DFT results

| Crystal | Case | Functional | Remark | Result |
|---|---|---|---|---|
| methyl-functionalized amorphous SiO2 (model of SiOCH) with 2.8 Si-CH3/nm² and 1.4 OH/nm² | trihydrido(trimethylamine)aluminium adsorbed, A = 1.45 nm² per cell | transition-state theory on optB88-vdW//r2SCAN+rVV10 | not checked against measurements; one patch of a glass that a learned potential made; the slab may have a lower form | Arrhenius activation energy of molecular desorption (250 °C) 0.83 eV; log10 of the rate constant of molecular desorption in s⁻¹ (150 °C) 6.5; log10 of the rate constant of molecular desorption in s⁻¹ (250 °C) 8.5; log10 of the rate constant of molecular desorption in s⁻¹ (350 °C) 9.7; log10 of the rate constant of molecular desorption in s⁻¹ (450 °C) 10.6 |
| a-HfO2 with an OH site density of 6.7 sites/nm² | bis(cyclopentadienyl)dimethylhafnium adsorbed on a full inhibitor layer of acetylacetone (enol) (bound by Hacac + OH* → C5H7O2* + H2O; 3.3 per nm²), A = 1.19 nm² per cell | transition-state theory on ωB97M-V//r2SCAN+rVV10 | not checked against measurements; one patch of a glass that a learned potential made; with estimated vibrations | Arrhenius activation energy of molecular desorption (250 °C) 0.64 eV; log10 of the rate constant of molecular desorption in s⁻¹ (150 °C) 10.1; log10 of the rate constant of molecular desorption in s⁻¹ (250 °C) 11.6; log10 of the rate constant of molecular desorption in s⁻¹ (350 °C) 12.6 |
| a-Al2O3 with an OH site density of 7.2 sites/nm² | trimethylaluminium adsorbed on a full inhibitor layer of bis(dimethylamino)dimethylsilane (bound by SiMe2(NMe2)2 + H* → SiC4H12N* + C2H7N; 1.8 per nm²), A = 1.11 nm² per cell | transition-state theory on r2SCAN+rVV10 | not checked against measurements; one patch of a glass that a learned potential made; the slab has a lower form; with estimated vibrations | Arrhenius activation energy of molecular desorption (250 °C) 1.67 eV; log10 of the prefactor of molecular desorption in s⁻¹ (250 °C) 19.9; log10 of the rate constant of molecular desorption in s⁻¹ (150 °C) 0.0; log10 of the rate constant of molecular desorption in s⁻¹ (250 °C) 3.8; log10 of the rate constant of molecular desorption in s⁻¹ (350 °C) 6.4 |
| bare Cu(111) | tetraisopropoxohafnium adsorbed on a full inhibitor layer of butanethiol (bound by BuSH → C4H9S* + ½ H2; 6.1 per nm²), less one molecule per cell,, 1.48 nm² cell | transition-state theory on r2SCAN+rVV10 | not checked against measurements; with estimated vibrations | Arrhenius activation energy of molecular desorption (250 °C) 0.79 eV; log10 of the prefactor of molecular desorption in s⁻¹ (250 °C) 19.9; log10 of the rate constant of molecular desorption in s⁻¹ (150 °C) 10.4; log10 of the rate constant of molecular desorption in s⁻¹ (250 °C) 12.2 |
| pristine TiN(100) | H2O adsorbed on a full inhibitor layer of ethanol (bound by EtOH → C2H5O* + ½ H2; 6.7 per nm²), A = 1.78 nm² per cell | transition-state theory on optB88-vdW//r2SCAN+rVV10 | r2SCAN+rVV10 missed its lab check on layers' densities and losses; the reference surface relaxed to a lower form | Arrhenius activation energy of molecular desorption (250 °C) 0.84 eV; log10 of the rate constant of molecular desorption in s⁻¹ (150 °C) 7.1; log10 of the rate constant of molecular desorption in s⁻¹ (250 °C) 9.0; log10 of the rate constant of molecular desorption in s⁻¹ (350 °C) 10.3; log10 of the rate constant of molecular desorption in s⁻¹ (450 °C) 11.2 |
| amorphous Si3N4 with 4.3 NH2 and 4.3 NH per 100 Å² of surface | WCl5 adsorbed, A = 1.16 nm² per cell | transition-state theory on rev-vdW-DF2//r2SCAN+rVV10 | not checked against measurements; includes a surface proton's move; one patch of a glass that a learned potential made; the slab has a lower form | Arrhenius activation energy of molecular desorption (250 °C) 1.99 eV; log10 of the rate constant of molecular desorption in s⁻¹ (150 °C) -4.9; log10 of the rate constant of molecular desorption in s⁻¹ (250 °C) -0.3; log10 of the rate constant of molecular desorption in s⁻¹ (350 °C) 2.7; log10 of the rate constant of molecular desorption in s⁻¹ (450 °C) 4.9 |
| clean (0001) facet of Ru | 1,2-ethanedithiol adsorbed, A = 1.01 nm² per cell | transition-state theory on rev-vdW-DF2//r2SCAN+rVV10 | this method missed its lab check on desorption | Arrhenius activation energy of molecular desorption (250 °C) 2.51 eV; log10 of the rate constant of molecular desorption in s⁻¹ (150 °C) -10.7; log10 of the rate constant of molecular desorption in s⁻¹ (250 °C) -5.0; log10 of the rate constant of molecular desorption in s⁻¹ (350 °C) -1.1; log10 of the rate constant of molecular desorption in s⁻¹ (450 °C) 1.7 |
| bare W(110) | tetrakis(dimethylamido)hafnium adsorbed on a full inhibitor layer of pyrrole (bound by pyrrole → C4H4N* + ½ H2; 4.7 per nm²), less one molecule per cell,, 1.48 nm² cell | transition-state theory on optB88-vdW//r2SCAN+rVV10 | not checked against measurements; with estimated vibrations | Arrhenius activation energy of molecular desorption (250 °C) 1.21 eV; log10 of the rate constant of molecular desorption in s⁻¹ (150 °C) 4.7; log10 of the rate constant of molecular desorption in s⁻¹ (250 °C) 7.5; log10 of the rate constant of molecular desorption in s⁻¹ (350 °C) 9.3 |
| clean (110) facet of Mo | bis(ethylcyclopentadienyl)ruthenium adsorbed on a full inhibitor layer of 3-hexyne (bound by hexyne → C6H9* + ½ H2; 3.3 per nm²), less one molecule per cell,, A = 1.54 nm² per cell | transition-state theory on r2SCAN+rVV10 | not checked against measurements; with estimated vibrations | Arrhenius activation energy of molecular desorption (250 °C) 0.61 eV; log10 of the prefactor of molecular desorption in s⁻¹ (250 °C) 18.2; log10 of the rate constant of molecular desorption in s⁻¹ (150 °C) 11.0; log10 of the rate constant of molecular desorption in s⁻¹ (250 °C) 12.4 |
| amorphous InGaZnO4 with 6.9 OH per nm² | tetrakis(dimethylamido)hafnium adsorbed on a full inhibitor layer of (dimethylamino)trimethylsilane (bound by SiMe3(NMe2) + H* → SiC3H9* + C2H7N; 3.4 per nm²), less one molecule per cell,, 1.16 nm² cell | transition-state theory on optB88-vdW//r2SCAN+rVV10 | not checked against measurements; one patch of a glass that a learned potential made; the slab has a lower form; with estimated vibrations | Arrhenius activation energy of molecular desorption (250 °C) 0.95 eV; log10 of the rate constant of molecular desorption in s⁻¹ (150 °C) 7.7; log10 of the rate constant of molecular desorption in s⁻¹ (250 °C) 9.9; log10 of the rate constant of molecular desorption in s⁻¹ (350 °C) 11.4 |